DFT results

Within HSE06 (partly with r2SCAN force constants) + T-matrix and Boltzmann transport, As on the O site (As_{O}) in wurtzite zinc oxide (charge-neutral paramagnetic centers with 1 unpaired electron, N_def = 1×10^20 cm^-3) (remark: the same calculation in r2SCAN missed its lab check; leaves out scattering by the defect's spin or reorientation; the longest shear waves are probably too slow) is found to have a mean phonon-defect scattering rate from the force-constant change alone (0.5 THz) of 0.32 ns⁻¹ and a mean phonon-defect scattering rate from the force-constant change alone (1 THz) of 5.9 ns⁻¹. Se on the C site (Se_{C}) in 3C-silicon carbide (charge state +1, 1 unpaired electron, free-carrier scattering neglected, defect concentration 1 × 10²⁰ cm⁻³) was studied in HSE06 (partly with r2SCAN force constants) + T-matrix and Boltzmann transport (remark: the same calculation in r2SCAN missed its lab check on dopants that give free carriers; the defect's scattering is probably a little low; leaves out scattering by the defect's spin or reorientation), where its mean phonon-defect scattering rate from the force-constant change alone (2 THz) equals 0.044 ns⁻¹, its mean phonon-defect scattering rate from the force-constant change alone (3 THz) equals 0.28 ns⁻¹, its mean phonon-defect scattering rate from the force-constant change alone (4 THz) equals 1.2 ns⁻¹, its mean phonon-defect scattering rate from the force-constant change alone (6 THz) equals 13 ns⁻¹, its mean phonon-defect scattering rate from the force-constant change alone (8 THz) equals 120 ns⁻¹ and its mean phonon-defect scattering rate from the force-constant change alone (12 THz) equals 71 ns⁻¹. Within r2SCAN + T-matrix and Boltzmann transport, La on the Ge site (La_{Ge}) in zinc-blende Ge0.5Si0.5 (1×10²⁰ cm⁻³ of off-center lanthanum in the -1 charge state, interstitial-like with an adjacent vacancy, ordered host model, no scattering by free electrons or holes) (remark: this method missed its lab check on dopants that give free carriers; the real, disordered material conducts heat much less well; rough, as an atom is too loosely held to be harmonic) is found to have a mean phonon-defect scattering rate from the force-constant change alone (0.5 THz) of 0.20 ns⁻¹, a mean phonon-defect scattering rate from the force-constant change alone (1 THz) of 11 ns⁻¹, a mean phonon-defect scattering rate from the force-constant change alone (1.5 THz) of 71 ns⁻¹, a mean phonon-defect scattering rate from the force-constant change alone (2 THz) of 180 ns⁻¹, a mean phonon-defect scattering rate from the force-constant change alone (3 THz) of 160 ns⁻¹ and a mean phonon-defect scattering rate from the force-constant change alone (4 THz) of 140 ns⁻¹. Within r2SCAN + T-matrix and Boltzmann transport, Ta on the In site (Ta_{In}) in bixbyite indium oxide (1 × 10²⁰ cm⁻³ defects in the +2 charge state on C2 indium sites, excluding phonon scattering by free carriers) (remark: this method missed its lab check on dopants that give free carriers; the defect's scattering is probably a little low) is found to have a mean phonon-defect scattering rate from the force-constant change alone (0.5 THz) of 0.016 ns⁻¹, a mean phonon-defect scattering rate from the force-constant change alone (1 THz) of 0.26 ns⁻¹, a mean phonon-defect scattering rate from the force-constant change alone (1.5 THz) of 1.4 ns⁻¹, a mean phonon-defect scattering rate from the force-constant change alone (2 THz) of 5.2 ns⁻¹, a mean phonon-defect scattering rate from the force-constant change alone (3 THz) of 38 ns⁻¹ and a mean phonon-defect scattering rate from the force-constant change alone (4 THz) of 48 ns⁻¹. Within r2SCAN + T-matrix and Boltzmann transport, Al on the Ga site (Al_{Ga}) in rhombohedral ZnInGaO4 (indium gallium zinc oxide) in R3m (ordered approximant, 1×10²⁶ neutral defects/m³) (remark: this method missed its lab check; the real, disordered material conducts heat much less well) is found to have a mean phonon-defect scattering rate from the force-constant change alone (0.5 THz) of 0.00072 ns⁻¹, a mean phonon-defect scattering rate from the force-constant change alone (1 THz) of 0.011 ns⁻¹, a mean phonon-defect scattering rate from the force-constant change alone (1.5 THz) of 0.056 ns⁻¹, a mean phonon-defect scattering rate from the force-constant change alone (2 THz) of 0.23 ns⁻¹, a mean phonon-defect scattering rate from the force-constant change alone (3 THz) of 5.0 ns⁻¹ and a mean phonon-defect scattering rate from the force-constant change alone (4 THz) of 1.4 ns⁻¹. La on the Ga site (La_{Ga}) in monoclinic gallium oxide (octahedral Ga site, neutral charge state, defect concentration 1 × 10²⁰ cm⁻³) was studied in r2SCAN + T-matrix and Boltzmann transport (remark: this method missed its lab check; the longest shear waves are probably too slow), where its mean phonon-defect scattering rate from the force-constant change alone (1 THz) equals 1.5 ns⁻¹. Within r2SCAN + T-matrix and Boltzmann transport, Sb on the B site (Sb_{B}) in cubic boron nitride (charge state +1, 1 unpaired electron, free-carrier scattering neglected, defect concentration 1 × 10²⁰ cm⁻³) (remark: this method missed its lab check on dopants that give free carriers; the defect's scattering is probably a little low; leaves out scattering by the defect's spin or reorientation) is found to have a mean phonon-defect scattering rate from the force-constant change alone (3 THz) of 0.41 ns⁻¹, a mean phonon-defect scattering rate from the force-constant change alone (4 THz) of 1.4 ns⁻¹, a mean phonon-defect scattering rate from the force-constant change alone (6 THz) of 9.2 ns⁻¹, a mean phonon-defect scattering rate from the force-constant change alone (8 THz) of 45 ns⁻¹, a mean phonon-defect scattering rate from the force-constant change alone (12 THz) of 240 ns⁻¹ and a mean phonon-defect scattering rate from the force-constant change alone (16 THz) of 150 ns⁻¹. Within PBEsol (partly with r2SCAN force constants) + T-matrix and Boltzmann transport, Al on the B site (Al_{B}) in cubic boron arsenide in F-43m (neutral charge state, defect density 1×10²⁰ cm⁻³) (remark: the same calculation in r2SCAN missed its lab check) is found to have a mean phonon-defect scattering rate from the force-constant change alone (1.5 THz) of 0.19 ns⁻¹, a mean phonon-defect scattering rate from the force-constant change alone (2 THz) of 0.68 ns⁻¹, a mean phonon-defect scattering rate from the force-constant change alone (3 THz) of 6.1 ns⁻¹, a mean phonon-defect scattering rate from the force-constant change alone (4 THz) of 90 ns⁻¹, a mean phonon-defect scattering rate from the force-constant change alone (6 THz) of 48 ns⁻¹ and a mean phonon-defect scattering rate from the force-constant change alone (8 THz) of 26 ns⁻¹. Within PBEsol (partly with r2SCAN force constants) + T-matrix and Boltzmann transport, P on the N site (P_{N}) in β-silicon nitride in P6_3/m (1×10²⁰ cm⁻³ neutral defects, P relaxed away from the ideal 6h N position) (remark: the same calculation in r2SCAN missed its lab check; this method makes the pure crystal's conductivity far too high) is found to have a mean phonon-defect scattering rate from the force-constant change alone (2 THz) of 0.49 ns⁻¹, a mean phonon-defect scattering rate from the force-constant change alone (3 THz) of 5.2 ns⁻¹, a mean phonon-defect scattering rate from the force-constant change alone (4 THz) of 10 ns⁻¹, a mean phonon-defect scattering rate from the force-constant change alone (6 THz) of 97 ns⁻¹, a mean phonon-defect scattering rate from the force-constant change alone (8 THz) of 110 ns⁻¹ and a mean phonon-defect scattering rate from the force-constant change alone (12 THz) of 94 ns⁻¹. Within PBEsol (partly with r2SCAN force constants) + T-matrix and Boltzmann transport, substitutional Al (Al_{C}) in cubic diamond (carbon) (net charge -1 per defect, number density 1 x 10^20/cm^3, scattering by free charge carriers excluded) (remark: the same calculation in r2SCAN missed its lab check on dopants that give free carriers) is found to have a mean phonon-defect scattering rate from the force-constant change alone (4 THz) of 0.20 ns⁻¹, a mean phonon-defect scattering rate from the force-constant change alone (6 THz) of 1.1 ns⁻¹, a mean phonon-defect scattering rate from the force-constant change alone (8 THz) of 3.9 ns⁻¹, a mean phonon-defect scattering rate from the force-constant change alone (12 THz) of 36 ns⁻¹, a mean phonon-defect scattering rate from the force-constant change alone (16 THz) of 200 ns⁻¹ and a mean phonon-defect scattering rate from the force-constant change alone (24 THz) of 84 ns⁻¹. Within HSE06 (partly with r2SCAN force constants) + T-matrix and Boltzmann transport, interstitial Ni in diamond-cubic Ge in Fd-3m (neutral, 1e20 defects/cm³) (remark: the same calculation in r2SCAN missed its lab check; rough, as an atom is too loosely held to be harmonic) is found to have a mean phonon-defect scattering rate from the force-constant change alone (0.5 THz) of 0.0064 ns⁻¹, a mean phonon-defect scattering rate from the force-constant change alone (1 THz) of 0.12 ns⁻¹, a mean phonon-defect scattering rate from the force-constant change alone (1.5 THz) of 1.1 ns⁻¹, a mean phonon-defect scattering rate from the force-constant change alone (2 THz) of 24 ns⁻¹, a mean phonon-defect scattering rate from the force-constant change alone (3 THz) of 44 ns⁻¹ and a mean phonon-defect scattering rate from the force-constant change alone (4 THz) of 12 ns⁻¹. Si on the Al site (Si_{Al}) in sapphire (alumina) (net charge -1 per defect, number density 1 x 10^20/cm^3, scattering by free charge carriers excluded) was studied in HSE06 (partly with r2SCAN force constants) + T-matrix and Boltzmann transport (remark: the same calculation in r2SCAN missed its lab check on dopants that give free carriers; the defect's scattering is probably a little low), where its mean phonon-defect scattering rate from the force-constant change alone (2 THz) equals 1.5 ns⁻¹, its mean phonon-defect scattering rate from the force-constant change alone (3 THz) equals 9.7 ns⁻¹, its mean phonon-defect scattering rate from the force-constant change alone (4 THz) equals 52 ns⁻¹, its mean phonon-defect scattering rate from the force-constant change alone (6 THz) equals 240 ns⁻¹, its mean phonon-defect scattering rate from the force-constant change alone (8 THz) equals 190 ns⁻¹ and its mean phonon-defect scattering rate from the force-constant change alone (12 THz) equals 190 ns⁻¹. Within r2SCAN + T-matrix and Boltzmann transport, H at an interstitial site (H_{i}) in zinc-blende gallium arsenide in F-43m (net charge -1 per defect, number density 1 x 10^20/cm^3, scattering by free charge carriers excluded) (remark: this method missed its lab check on dopants that give free carriers; the defect's scattering is probably a little low) is found to have a mean phonon-defect scattering rate from the force-constant change alone (0.5 THz) of 0.042 ns⁻¹, a mean phonon-defect scattering rate from the force-constant change alone (1 THz) of 1.0 ns⁻¹, a mean phonon-defect scattering rate from the force-constant change alone (1.5 THz) of 33 ns⁻¹, a mean phonon-defect scattering rate from the force-constant change alone (2 THz) of 71 ns⁻¹, a mean phonon-defect scattering rate from the force-constant change alone (3 THz) of 41 ns⁻¹ and a mean phonon-defect scattering rate from the force-constant change alone (4 THz) of 89 ns⁻¹. Na at an interstitial site (Na_{i}) in wurtzite aluminum nitride (net charge +1 per defect, number density 1 x 10^20/cm^3, scattering by free charge carriers excluded) was studied in r2SCAN + T-matrix and Boltzmann transport (remark: this method missed its lab check on dopants that give free carriers; the defect's scattering is probably a little low), where its mean phonon-defect scattering rate from the force-constant change alone (2 THz) equals 0.14 ns⁻¹, its mean phonon-defect scattering rate from the force-constant change alone (3 THz) equals 0.72 ns⁻¹, its mean phonon-defect scattering rate from the force-constant change alone (4 THz) equals 2.3 ns⁻¹, its mean phonon-defect scattering rate from the force-constant change alone (6 THz) equals 19 ns⁻¹, its mean phonon-defect scattering rate from the force-constant change alone (8 THz) equals 93 ns⁻¹ and its mean phonon-defect scattering rate from the force-constant change alone (12 THz) equals 130 ns⁻¹. Within HSE06 (partly with r2SCAN force constants) + T-matrix and Boltzmann transport, N on the As site (N_{As}) in zinc-blende aluminum arsenide in F-43m (neutral charge state, defect density 1×10²⁰ cm⁻³) (remark: the same calculation in r2SCAN missed its lab check) is found to have a mean phonon-defect scattering rate from the force-constant change alone (0.5 THz) of 0.0029 ns⁻¹, a mean phonon-defect scattering rate from the force-constant change alone (1 THz) of 0.072 ns⁻¹, a mean phonon-defect scattering rate from the force-constant change alone (1.5 THz) of 0.73 ns⁻¹, a mean phonon-defect scattering rate from the force-constant change alone (2 THz) of 4.0 ns⁻¹, a mean phonon-defect scattering rate from the force-constant change alone (3 THz) of 43 ns⁻¹ and a mean phonon-defect scattering rate from the force-constant change alone (4 THz) of 96 ns⁻¹. Substitutional C (C_{Si}) in silicon-I (neutral charge state, defect density 1×10²⁰ cm⁻³) was studied in PBEsol (partly with r2SCAN force constants) + T-matrix and Boltzmann transport (remark: the same calculation in r2SCAN missed its lab check), where its mean phonon-defect scattering rate from the force-constant change alone (1 THz) equals 0.018 ns⁻¹, its mean phonon-defect scattering rate from the force-constant change alone (1.5 THz) equals 0.11 ns⁻¹, its mean phonon-defect scattering rate from the force-constant change alone (2 THz) equals 0.45 ns⁻¹, its mean phonon-defect scattering rate from the force-constant change alone (3 THz) equals 8.5 ns⁻¹, its mean phonon-defect scattering rate from the force-constant change alone (4 THz) equals 56 ns⁻¹ and its mean phonon-defect scattering rate from the force-constant change alone (6 THz) equals 130 ns⁻¹. Within r2SCAN + T-matrix and Boltzmann transport, Se on As's site in zinc-blende InAs in F-43m (charge +1, no free-carrier scattering, 1e20 defects/cm³) (remark: this method missed its lab check on dopants that give free carriers; the defect's scattering is probably a little low; the host's gap nearly or wholly closes in this functional) is found to have a mean phonon-defect scattering rate from the force-constant change alone (0.5 THz) of 0.0072 ns⁻¹, a mean phonon-defect scattering rate from the force-constant change alone (1 THz) of 0.47 ns⁻¹, a mean phonon-defect scattering rate from the force-constant change alone (1.5 THz) of 8.0 ns⁻¹ and a mean phonon-defect scattering rate from the force-constant change alone (2 THz) of 5.2 ns⁻¹. Within r2SCAN + T-matrix and Boltzmann transport, H on the Sb site (H_{Sb}) in zinc-blende gallium antimonide (charge state -2, off-site H (interstitial–vacancy-like), free-carrier scattering neglected, defect concentration 1×10²⁰ cm⁻³) (remark: this method missed its lab check on dopants that give free carriers; the defect's scattering is probably a little low; rough, as an atom is too loosely held to be harmonic) is found to have a mean phonon-defect scattering rate from the force-constant change alone (0.5 THz) of 1.1 ns⁻¹, a mean phonon-defect scattering rate from the force-constant change alone (1 THz) of 190 ns⁻¹, a mean phonon-defect scattering rate from the force-constant change alone (1.5 THz) of 110 ns⁻¹, a mean phonon-defect scattering rate from the force-constant change alone (2 THz) of 100 ns⁻¹ and a mean phonon-defect scattering rate from the force-constant change alone (3 THz) of 130 ns⁻¹. La on the B site (La_{B}) in cubic boron phosphide (charge q = 0, with off-site relaxation of La, n_def = 1×10²⁰ cm⁻³) was studied in r2SCAN + T-matrix and Boltzmann transport (remark: this method missed its lab check; rough, as an atom is too loosely held to be harmonic), where its mean phonon-defect scattering rate from the force-constant change alone (1.5 THz) equals 2.1 ns⁻¹, its mean phonon-defect scattering rate from the force-constant change alone (2 THz) equals 190 ns⁻¹, its mean phonon-defect scattering rate from the force-constant change alone (3 THz) equals 200 ns⁻¹, its mean phonon-defect scattering rate from the force-constant change alone (4 THz) equals 20 ns⁻¹, its mean phonon-defect scattering rate from the force-constant change alone (6 THz) equals 140 ns⁻¹ and its mean phonon-defect scattering rate from the force-constant change alone (8 THz) equals 150 ns⁻¹. Interstitial H in monoclinic HfO2 in P21/c (charge +1, no free-carrier scattering, 1e20 defects/cm³) was studied in PBEsol (partly with r2SCAN force constants) + T-matrix and Boltzmann transport (remark: the same calculation in r2SCAN missed its lab check on dopants that give free carriers; the defect's scattering is probably a little low; the host's anharmonic force constants fit less well than usual), where its mean phonon-defect scattering rate from the force-constant change alone (1.5 THz) equals 0.44 ns⁻¹, its mean phonon-defect scattering rate from the force-constant change alone (2 THz) equals 1.6 ns⁻¹, its mean phonon-defect scattering rate from the force-constant change alone (3 THz) equals 9.5 ns⁻¹, its mean phonon-defect scattering rate from the force-constant change alone (4 THz) equals 23 ns⁻¹, its mean phonon-defect scattering rate from the force-constant change alone (6 THz) equals 41 ns⁻¹ and its mean phonon-defect scattering rate from the force-constant change alone (8 THz) equals 55 ns⁻¹. Within r2SCAN + T-matrix and Boltzmann transport, Li on the In site (Li_{In}) in zinc-blende indium phosphide (net charge -2 per defect, number density 1 x 10^20/cm^3, scattering by free charge carriers excluded) (remark: this method missed its lab check on dopants that give free carriers; the defect's scattering is probably a little low; the change in the bonds probably reaches beyond the atoms calculated) is found to have a mean phonon-defect scattering rate from the force-constant change alone (0.5 THz) of 0.068 ns⁻¹, a mean phonon-defect scattering rate from the force-constant change alone (1 THz) of 1.8 ns⁻¹, a mean phonon-defect scattering rate from the force-constant change alone (1.5 THz) of 27 ns⁻¹, a mean phonon-defect scattering rate from the force-constant change alone (2 THz) of 49 ns⁻¹ and a mean phonon-defect scattering rate from the force-constant change alone (3 THz) of 47 ns⁻¹. Within HSE06 (partly with r2SCAN force constants) + T-matrix and Boltzmann transport, Li on Be's site in wurtzite BeO in P63mc (charge -1, no free-carrier scattering, 1e20 defects/cm³) (remark: the same calculation in r2SCAN missed its lab check on dopants that give free carriers; the defect's scattering is probably a little low) is found to have a mean phonon-defect scattering rate from the force-constant change alone (3 THz) of 0.29 ns⁻¹, a mean phonon-defect scattering rate from the force-constant change alone (4 THz) of 1.0 ns⁻¹, a mean phonon-defect scattering rate from the force-constant change alone (6 THz) of 7.1 ns⁻¹, a mean phonon-defect scattering rate from the force-constant change alone (8 THz) of 45 ns⁻¹, a mean phonon-defect scattering rate from the force-constant change alone (12 THz) of 71 ns⁻¹ and a mean phonon-defect scattering rate from the force-constant change alone (16 THz) of 66 ns⁻¹. Sn on the Mg site (Sn_{Mg}) in periclase (magnesium oxide) (net charge +2 per defect, number density 1 x 10^20/cm^3, scattering by free charge carriers excluded) was studied in PBEsol (partly with r2SCAN force constants) + T-matrix and Boltzmann transport (remark: the same calculation in r2SCAN missed its lab check on dopants that give free carriers; the defect's scattering is probably a little low), where its mean phonon-defect scattering rate from the force-constant change alone (2 THz) equals 0.11 ns⁻¹, its mean phonon-defect scattering rate from the force-constant change alone (3 THz) equals 0.61 ns⁻¹, its mean phonon-defect scattering rate from the force-constant change alone (4 THz) equals 1.6 ns⁻¹, its mean phonon-defect scattering rate from the force-constant change alone (6 THz) equals 8.9 ns⁻¹, its mean phonon-defect scattering rate from the force-constant change alone (8 THz) equals 69 ns⁻¹ and its mean phonon-defect scattering rate from the force-constant change alone (12 THz) equals 200 ns⁻¹.